First-principles data

RhSeI in P2₁/m, nanosheet, layer count 1 by rev-vdW-DF2 -> ionization potential 5.34 eV